First-principles data

| formula | case | functional | remark | result |
|---|---|---|---|---|
| oxidative addition reaction [Ru(tmm)(CO)2] + PH3 → [RuH(PH2)(tmm)(CO)2] in the gas phase | tmm: trimethylenemethane | ωB97M-V//ωB97X-D3(BJ) | this method missed its lab check on transition metals' reaction enthalpies; a species has a lower, rearranged form; a species is a high-lying triplet, not what would really form | ΔH of reaction at 298 K 92.8 kJ mol⁻¹; Gibbs free energy of reaction at 100 °C and 1 bar 140.2 kJ mol⁻¹; Gibbs free energy of reaction at 200 °C and 1 bar 152.8 kJ mol⁻¹; Gibbs free energy of reaction at 300 °C and 1 bar 164.9 kJ mol⁻¹; Gibbs free energy of reaction at 400 °C and 1 bar 176.8 kJ mol⁻¹ |
| the gas-phase ligand exchange WH2(O)F2 + SiH4 → WH3(O)F + SiH3F | - | CCSD(T)//ωB97X-D3(BJ) | not checked against measurements | ΔH of reaction at 298 K -40.0 kJ mol⁻¹ |
| reaction of Al(CH3)(NH2)Cl with NH3 to form Al(NH2)2Cl and CH4 in the gas phase | - | ωB97M-V//ωB97X-D3(BJ) | - | ΔH of reaction at 298 K -83.5 kJ mol⁻¹; Gibbs free energy of reaction at 100 °C and 1 bar -76.8 kJ mol⁻¹; Gibbs free energy of reaction at 200 °C and 1 bar -75.4 kJ mol⁻¹; Gibbs free energy of reaction at 300 °C and 1 bar -74.0 kJ mol⁻¹; Gibbs free energy of reaction at 400 °C and 1 bar -72.8 kJ mol⁻¹ |
| bimolecular gas-phase abstraction step SiCl3 + NiCl2 → SiCl4 + NiCl | - | ωB97M-V//ωB97X-D3(BJ) | this method missed its lab check on transition metals' reaction enthalpies | ΔH of reaction at 298 K -117.2 kJ mol⁻¹; Gibbs free energy of reaction at 100 °C and 1 bar -106.3 kJ mol⁻¹; Gibbs free energy of reaction at 200 °C and 1 bar -103.9 kJ mol⁻¹; Gibbs free energy of reaction at 300 °C and 1 bar -101.6 kJ mol⁻¹; Gibbs free energy of reaction at 400 °C and 1 bar -99.3 kJ mol⁻¹ |
| reaction of B(CH3)3 with CH3SH to form B(CH3)2(SCH3) and CH4 in the gas phase | - | r²SCAN-D4//ωB97X-D3(BJ) | - | ΔH of reaction at 298 K -94.8 kJ mol⁻¹ |
| vapor-phase oxidative addition (OA) step IrH(PF3)3 + HI → IrH2I(PF3)3 | - | PBE0-D3(BJ)//ωB97X-D3(BJ) | the same calculation in ωB97M-V missed its lab check on transition metals' reaction enthalpies | ΔH of reaction at 298 K -167.8 kJ mol⁻¹ |
| reaction of SiBr3OCH3 with CH3OH to form SiBr2(OCH3)2 and HBr in the gas phase | - | PW6B95-D3(BJ)//ωB97X-D3(BJ) | - | ΔH of reaction at 298 K -32.2 kJ mol⁻¹ |
| gas-phase reaction Ru(acac)2(CO)2 + C6H5OH → Ru(OC6H5)(acac)(CO)2 + Hacac | second reactant: a molecular model of a phenolic hydroxyl; surface modeled: an oxidised carbon mask, or a resist; Hacac: acetylacetone (enol), acac: acetylacetonate | PBE0-D3(BJ)//ωB97X-D3(BJ) | not checked against measurements; the new group bends back onto the metal, which a surface may not allow | ΔH of reaction at 298 K 106.8 kJ mol⁻¹ |
| protolytic ligand substitution of TaI5(g) with CH3CH(CH3)OH(g) that produces Ta(CH3CH(CH3)O)I4(g) and releases HI(g) | - | ωB97M-V//ωB97X-D3(BJ) | this method missed its lab check on transition metals' reaction enthalpies | ΔH of reaction at 298 K -74.2 kJ mol⁻¹; Gibbs free energy of reaction at 100 °C and 1 bar -65.7 kJ mol⁻¹; Gibbs free energy of reaction at 200 °C and 1 bar -63.0 kJ mol⁻¹; Gibbs free energy of reaction at 300 °C and 1 bar -60.3 kJ mol⁻¹; Gibbs free energy of reaction at 400 °C and 1 bar -57.6 kJ mol⁻¹ |
| gas-phase protolysis Al(CH3CH(CH3)O)(CH3)2 + HBr → Al(CH3)2Br + CH3CH(CH3)OH | - | ωB97M-V//ωB97X-D3(BJ) | - | ΔH of reaction at 298 K -25.6 kJ mol⁻¹; Gibbs free energy of reaction at 100 °C and 1 bar -33.1 kJ mol⁻¹; Gibbs free energy of reaction at 200 °C and 1 bar -35.9 kJ mol⁻¹; Gibbs free energy of reaction at 300 °C and 1 bar -38.7 kJ mol⁻¹; Gibbs free energy of reaction at 400 °C and 1 bar -41.5 kJ mol⁻¹ |
| addition reaction OsO4 + HI → OsO3(OH)I in the gas phase | - | ωB97M-V//ωB97X-D3(BJ) | not checked against measurements | ΔH of reaction at 298 K 48.4 kJ mol⁻¹; Gibbs free energy of reaction at 100 °C and 1 bar 95.4 kJ mol⁻¹; Gibbs free energy of reaction at 200 °C and 1 bar 108.3 kJ mol⁻¹; Gibbs free energy of reaction at 300 °C and 1 bar 121.2 kJ mol⁻¹; Gibbs free energy of reaction at 400 °C and 1 bar 133.9 kJ mol⁻¹ |
| gas-phase reaction RhHCl2 → RhCl + HCl | - | CCSD(T)//PBE0-D3(BJ) | not checked against measurements; a ground state's spin is unsure; spin-orbit coupling is treated only roughly; a large T1 diagnostic; the program warned about an electronic state | enthalpy change of the reaction at 298 K 121.9 kJ mol⁻¹ |